1. one Pb atom on free-standing monolayer 1T-ZrS2 with two S vacancies, one in each face and as close as they can be, at the transition state for passing through: r2SCAN+rVV10 (remark: the spin state depends on the k-mesh) Hirshfeld moment of Pb 0.00 μB, net spin moment 2 μB